Q: What does HSE give for a Mn-on-Ir substitution (Mn_Ir) (site 3 of 3) in NiIr4Ca2P3 (space group P-4m2, No. 115) (substitution level 1/12) (remark: doubtful: it includes the strain energy of another functional's geometry)?
A: The substitution energy is 0.44 eV.

Task: estimate the GGA-PBEsol result for a Mo-on-Nb substitution (Mo_Nb) in InVNbC (space group P-3m1, No. 164) (substitution level 1/8) (remark: doubtful: the average over energy may be far from the value at the Fermi level itself, and can even change the other way).
Answer: density of states within about 0.4 eV of the Fermi level 0.595 states/eV per atom